DFT results

Formula; Theory; Remark; Result
bond-breaking step that turns adsorbed SiClN(CH3)2 into adsorbed SiN(CH3)2 plus chlorine adatom on Si/Ti-terminated Ti5Si3(0001); harmonic transition-state theory on optB88-vdW//rev-vdW-DF2; "the same calculation in rev-vdW-DF2 missed its lab check on barriers; the program warned about an electronic state"; "log10 of the forward rate constant in s⁻¹ (200 °C) 0.9; log10 of the forward rate constant in s⁻¹ (300 °C) 3.1; log10 of the forward rate constant in s⁻¹ (400 °C) 4.6; log10 of the backward rate constant in s⁻¹ (300 °C, per site at unit coverages) -5.1"
*MoO(OH)Cl2 → *MoO2Cl2 + *H over Mo(111); harmonic transition-state theory on optB88-vdW//rev-vdW-DF2; the same calculation in rev-vdW-DF2 missed its lab check on barriers; "log10 of the forward rate constant in s⁻¹ (200 °C) 4.6; log10 of the forward rate constant in s⁻¹ (300 °C) 6.1; log10 of the forward rate constant in s⁻¹ (400 °C) 7.1; log10 of the backward rate constant in s⁻¹ (300 °C, per site at unit coverages) 0.3"
the reaction CH3C(C)CH2* + O* → CH3C(C)CH* + OH* on Ru(0001); harmonic transition-state theory on optB88-vdW//rev-vdW-DF2; the same calculation in rev-vdW-DF2 missed its lab check on barriers; "log10 of the forward rate constant in s⁻¹ (200 °C, per site at unit coverages) -2.0; log10 of the forward rate constant in s⁻¹ (300 °C, per site at unit coverages) 0.7; log10 of the forward rate constant in s⁻¹ (400 °C, per site at unit coverages) 2.6; log10 of the backward rate constant in s⁻¹ (300 °C, per site at unit coverages) 4.3"
reaction AlH2(Cp)* → AlH(Cp)* + H* on Al-terminated Al3Ta(110); harmonic transition-state theory on optB88-vdW//rev-vdW-DF2; the same calculation in rev-vdW-DF2 missed its lab check on barriers; "log10 of the forward rate constant in s⁻¹ (200 °C) 5.7; log10 of the forward rate constant in s⁻¹ (300 °C) 7.1; log10 of the forward rate constant in s⁻¹ (400 °C) 8.2; log10 of the reaction probability per collision from the gas (300 °C) 0.0"
the reaction Ta(HN(CH3)2)(N(CH3)2)(NH2)* → Ta(N(CH3)2)(NH2)* + HN(CH3)2* on N-terminated ε-TaN(10-11); harmonic transition-state theory on RPBE//rev-vdW-DF2; -; "log10 of the forward rate constant in s⁻¹ (200 °C) 11.3; log10 of the forward rate constant in s⁻¹ (300 °C) 11.9; log10 of the forward rate constant in s⁻¹ (400 °C) 12.3; log10 of the backward rate constant in s⁻¹ (300 °C, per site at unit coverages) 4.3"
splitting of chemisorbed SiI3CH2CHCH2 into adsorbed SiI2CH2CHCH2 and an iodine adatom on Si-terminated CoSi2(111); harmonic transition-state theory on r2SCAN+rVV10//rev-vdW-DF2; the same calculation in rev-vdW-DF2 missed its lab check on barriers; "log10 of the forward rate constant in s⁻¹ (200 °C) 7.2; log10 of the forward rate constant in s⁻¹ (300 °C) 8.2; log10 of the forward rate constant in s⁻¹ (400 °C) 8.8; log10 of the backward rate constant in s⁻¹ (300 °C, per site at unit coverages) -7.4; log10 of the reaction probability per collision from the gas (300 °C) -1.2"
cleavage of surface-bound SiN into adsorbed N and Si atoms on the Co/Si-terminated (100) facet of CoSi; harmonic transition-state theory on r2SCAN+rVV10//rev-vdW-DF2; "the same calculation in rev-vdW-DF2 missed its lab check on barriers; the saddle has no imaginary mode on a rigid slab; the slab's lower magnetic state isn't used"; "log10 of the forward rate constant in s⁻¹ (200 °C) 2.6; log10 of the forward rate constant in s⁻¹ (300 °C) 4.4; log10 of the forward rate constant in s⁻¹ (400 °C) 5.6"
elementary step RhCl(PF3)2* + AlCl3* → Rh(PF3)2* + AlCl4* on Al/Rh-terminated RhAl(110); harmonic transition-state theory on r2SCAN+rVV10//rev-vdW-DF2; "the same calculation in rev-vdW-DF2 missed its lab check on barriers; only an estimate, as no saddle converged; further bonds break past the saddle"; "log10 of the forward rate constant in s⁻¹ (200 °C, per site at unit coverages) 3.9; log10 of the forward rate constant in s⁻¹ (300 °C, per site at unit coverages) 5.3; log10 of the forward rate constant in s⁻¹ (400 °C, per site at unit coverages) 6.3; log10 of the backward rate constant in s⁻¹ (300 °C, per site at unit coverages) 1.6"
MoO(NH)Cl4* → MoO(HCl)NCl3* on the Mo/N-terminated β-Mo2N(001) surface; harmonic transition-state theory on RPBE//rev-vdW-DF2; the barrier may be too low, as DFT didn't follow the whole path; "log10 of the forward rate constant in s⁻¹ (200 °C) 0.0; log10 of the forward rate constant in s⁻¹ (300 °C) 2.3; log10 of the forward rate constant in s⁻¹ (400 °C) 4.0; log10 of the backward rate constant in s⁻¹ (300 °C) 0.7"
*CHCHO → *C2H2 + *O over Rh(111); harmonic transition-state theory on r2SCAN+rVV10//rev-vdW-DF2; "the same calculation in rev-vdW-DF2 missed its lab check on barriers; the slab's lower magnetic state isn't used"; "log10 of the forward rate constant in s⁻¹ (200 °C) -0.5; log10 of the forward rate constant in s⁻¹ (300 °C) 1.8; log10 of the forward rate constant in s⁻¹ (400 °C) 3.4; log10 of the backward rate constant in s⁻¹ (300 °C, per site at unit coverages) -1.7"
bond-breaking step that turns adsorbed CO2 into adsorbed CO plus oxygen adatom on Al/Ni-terminated NiAl(110); harmonic transition-state theory on rev-vdW-DF2; this method missed its lab check on barriers; "log10 of the forward rate constant in s⁻¹ (200 °C) 6.6; log10 of the forward rate constant in s⁻¹ (300 °C) 7.8; log10 of the forward rate constant in s⁻¹ (400 °C) 8.7; log10 of the backward rate constant in s⁻¹ (300 °C, per site at unit coverages) 1.5; log10 of the reaction probability per collision from the gas (300 °C) -2.5"
reaction Ti(N(CH3)2)2(Cp)* → Ti(N(CH3)2)(Cp)* + N(CH3)2* on Si-terminated C54-TiSi2(111); harmonic transition-state theory on RPBE//rev-vdW-DF2; -; "log10 of the forward rate constant in s⁻¹ (200 °C) 12.5; log10 of the forward rate constant in s⁻¹ (300 °C) 12.7; log10 of the forward rate constant in s⁻¹ (400 °C) 12.8; log10 of the backward rate constant in s⁻¹ (300 °C, per site at unit coverages) 5.7"